First-principles data

| compound | space group | case | theory | VBM depth below vacuum [eV] | measured |
|---|---|---|---|---|---|
| α-cristobalite SiO2 | P41212 | (100) surface, 7.5 Å film | LDA | 8.31 | SiO2 (amorphous): ionisation energy = 9.4 eV |